First-principles data

Task: estimate the r²SCAN-D4//ωB97X-D3(BJ) result for the gas-phase OA reaction Rh(hfac)(CO) + SiH2Cl2 ⟶ RhH(SiHCl2)(hfac)(CO) (hfac: hexafluoroacetylacetonate) (remark: the same calculation in ωB97M-V missed its lab check on transition metals' reaction enthalpies).
Answer: 298 K reaction enthalpy -202.0 kJ/mol

Task: estimate the r²SCAN+rVV10 result for the band of the in-plane vibration of H bonded to three Mo (the higher in wavenumber of 2 such; one mode per cell) at the reacting site before the step NMe2* + H* → HNMe2 (earlier: HNMe2 dissociates at a bond to H) on bare Mo(110) (1.1 nm² cell) (remark: not checked against measurements).
Answer: infrared intensity per cell for polarization perpendicular to the surface 0.0 km/mol

Task: estimate the CCSD(T)//ωB97X-D3(BJ) result for the reaction of MoCl4F with HF to form MoCl3F2 and HCl in the gas phase (remark: the same calculation in ωB97M-V missed its lab check on activation energies; its basis overbinds saddles with such heavy atoms, so the barrier is probably too low).
Answer: activation enthalpy at 298 K relative to the separated reactants on the doublet surface 16.8 kJ/mol

Task: estimate the DD-PBE0 on HSE06 geometries result for Ir on Al's site in alpha-Al2O3 in R-3c (charge -3, spin 1/2, about C1 symmetry, nucleus: Al with 3 O at 1.79 to 1.81 Å, 2.34 Å from the atom with the most spin) (remark: this charge is never the stable one; the isotropic part lacks core polarization).
Answer: a_iso(²⁷Al) -13.9 MHz and ²⁷Al anisotropic hyperfine constant b (A∥ = a + 2b) 0.44 MHz

Q: What does binary-encounter-Bethe (BEB) theory on G0W0 levels//ωB97X-D3(BJ) give for gaseous AsBr (name: arsenic monobromide) (remark: not checked against measurements)?
A: The total electron-impact ionization cross section Q_ion(70 eV) is 8.52 Å², the total electron-impact ionization cross section Q_ion(100 eV) is 7.79 Å², the total electron-impact ionization cross section Q_ion(200 eV) is 5.66 Å², the total electron-impact ionization cross section Q_ion(500 eV) is 3.09 Å² and the total electron-impact ionization cross section Q_ion(1000 eV) is 1.82 Å².

Q: What does HSE06 ΔSCF give for a Si atom (bonded to 1 F at 1.58 Å and 3 O at 1.62 to 1.64 Å; bonded to the added F; 0.9 Å into the amorphous SiO2 from the interface) at an O vacancy with added 2 F (charge 0; at the interface) in a stack of amorphous SiO2 on amorphous InGaZnO4 (model 2) (remark: atoms' shifts narrowly missed their lab check; one small model of the interface; the frozen core made Si's shifts 12% too large in test molecules)?
A: The E_B − ⟨E_B⟩ for Si 2p (average taken inside the amorphous SiO2 without the defect) is 0.41 eV.

Task: estimate the r²SCAN with HSE06 band edges result for a W_i center in normal spinel magnesium aluminum oxide (remark: a lower state may be missing; spin-orbit coupling matters here, and is left out; less sure for a partly filled d or f shell; an unsure finite-size correction; the host's gap may be too narrow).
Answer: transition level ε(4+/3+) measured from the VBM 2.66 eV, transition level ε(4+/3+) measured down from the CBM 4.52 eV, transition level ε(3+/2+) measured from the VBM 4.78 eV and transition level ε(3+/2+) measured down from the CBM 2.40 eV

Q: What does rev-vdW-DF2 give for N2O* dissociation to NO* and N* on Ru(0001) with 1.9 preadsorbed methylcyclopentadienyl groups per nm² (1.59 nm² cell) (remark: this method missed its lab check on clean surfaces' barriers; the clean surface's value is doubtful; the clean surface's cell may differ in width)?
A: The ΔΔE_TS (covered − clean, each vs. gas phase) is -0.06 eV.

Task: estimate the r²SCAN on r²SCAN+rVV10 geometries result for one Ar atom in AlN with an amorphous structure (at one cell's bottleneck, in a ring of 6 Al and 6 N atoms, centred 1.68 Å from the nearest atom of the undisturbed glass, closest contact Ar to N 2.36 Å) (remark: not checked against measurements; a learned potential made the glass; bonds of the glass change; a lower path may be missing).
Answer: energy barrier for permeation from the gas phase to the highest saddle point on the most favourable path through the glass 7.75 eV and migration barrier from the lowest-energy site to the highest saddle point on the most favorable path through the glass 4.10 eV

Q: What does r2SCAN give for an O atom (bonded to 1 In and 2 Ga; 2.67 Å from the defect) at an O vacancy holding one H (charge +1; as H on metal; the missing O was bonded to 3 In and 1 Ga; nearest metals In at 2.0 Å, In at 2.1 Å, Ga at 2.1 Å, In at 2.7 Å and Ga at 3.7 Å) in a-In-Ga-O (cation ratio In:Ga = 3:1) (remark: not checked against measurements; a learned potential made the glass; without the cell's charged background, about 0.2 eV higher per unit of positive charge; with the core hole its sign may differ)?
A: The O 1s XPS binding energy shift (initial-state approximation) referenced to the mean of all O sites in the defect-free film is -0.18 eV and the initial-state oxygen 1s core-electron binding energy minus that of the same atom without the defect is 0.37 eV.

Task: estimate the PBEsol at r²SCAN's lattice result for P on Te's site next to a vacancy of Te in zinc-blende CdTe in F-43m (charge +1, Cs symmetry, local vibrational mode: the 3rd highest of 4 found about its light atoms, mainly a stretch of Cd-P).
Answer: ω_harm (64-site cell, 1 k-point) 271 cm^-1

Q: What does RPBE//rev-vdW-DF2 give for the dissociation of adsorbed CH3OH into adsorbed CH3O and H on O-precovered Ir(111) (9.7 O atoms per nm²) (1.03 nm² cell) (remark: the barrier may be too high, as the path starts above the reactants' lowest state; the layer rearranges into a higher form than its reference, and a lower one may exist; the search may have missed a lower arrangement of the layer)?
A: The apparent activation barrier, referenced to the gas-phase reactant is 1.63 eV and the ΔΔE_TS (covered − clean, each vs. gas phase) is 0.87 eV.

Task: estimate the ωB97M-V/SMD//B3LYP-D4 with 12 explicit outer waters result for [Hf(C6H5O7)(H2O)5]⁺ in aqueous solution (square antiprismatic, singlet, ligand bound by 1 alcohol O and 2 carboxyl O, protonated at carboxyl O; ligand, in any protonation state: citrate).
Answer: summed IAO partial charge of the outer waters 0.46 e

Q: What does ωB97M-V//ωB97X-D3(BJ) give for the gas-phase reaction Ru(cyclo[CHCHCHCHN])(EtCp) + Si(NH2)4 → Ru(cyclo[CHCHCHCHN])(NH2) + Si(NH2)3(cyclo[C(CH2CH3)CHCHCHCH]) (second reactant: a molecular model of an amino group; surface modeled: silicon nitride) (remark: not checked against measurements)?
A: The TS enthalpy at 298 K relative to separated reactants (singlet pathway, step 1 of 2) is 271.5 kJ/mol.

Q: What does rev-vdW-DF2//r²SCAN+rVV10 give for the etch step (*N)2(*NH)Si(SH) + HF(g) + H2O(g) → (*N)2(*NH)SiF + H2O(g) + H2S(g) (HF replacing SH, with H2O as the proton's relay) on β-phase Si3N4 (0001) surface functionalized with NH2 at 6.0 groups/nm² and NH at 6.0 groups/nm² (1.50 nm² cell) (remark: r2SCAN+rVV10 missed its lab check on barriers; a barrierless path may exist; a higher saddle may lie on the way)?
A: The activation barrier relative to the adsorbed reactants is 1.87 eV.

Q: What does r²SCAN+rVV10 give for an unsupported (0001) nanosheet of 7 cation layers taken from the wurtzite polymorph of ZnO (P6_3mc) (2×2 cell, with 2 × (OH⁻ added on the positive face and H⁺ added on the negative face), doped with 1 Ca for Zn per 36 Å² cell, dopants in the middle layers) (remark: not checked against measurements; sensitive to the arrangement of H; its sign can depend on which middle layer the dopants took)?
A: The doping-induced shift of the vacuum level at the positive polar face relative to that at the negative polar face is -0.19 eV.